MgZn3O4 (Pmn21), (110) surface by r2SCAN+rVV10 -> γ_surf 1.37 J/m^2
β-selenious anhydride (Pmc21, orthorhombic), (100) slab by r2SCAN+rVV10 (remark: may be polar) -> γ_surf 1.48 J/m^2
SnZnY (P63/mmc, hexagonal), (10-13) slab by r2SCAN+rVV10 -> γ_surf 1.34 J/m^2
TiNi6Cu (P4/mmm), (201) surface by DFT-r2SCAN -> γ_surf 2.21 J/m^2
sodium tetrafluoroaurate(III) (I4/mcm, tetragonal), (001) slab by DFT-r2SCAN -> γ_surf 0.39 J/m^2
FeV3(PO4)6 (R3), (01-12) surface by r2SCAN+U (remark: may be polar) -> γ_surf 0.78 J/m^2
ZrTeSe (P3m1, trigonal), (0001) slab by r2SCAN+rVV10 -> γ_surf 0.17 J/m^2
Ag2GeS3 (P21/c, monoclinic), (100) slab by DFT-r2SCAN -> γ_surf 0.28 J/m^2
Ir2InO6 (P21/m, monoclinic), (111) slab by DFT-r2SCAN -> γ_surf 1.29 J/m^2
AlMoFe2 (Fm-3m, cubic), (110) slab by DFT-r2SCAN -> γ_surf 2.27 J/m^2
Sn3Sr2BaO9 (C2, monoclinic), (100) slab by r2SCAN+rVV10 -> γ_surf 1.65 J/m^2
ZnBa2Sb2 (Ibam, orthorhombic), (110) slab by r2SCAN+rVV10 -> γ_surf 0.56 J/m^2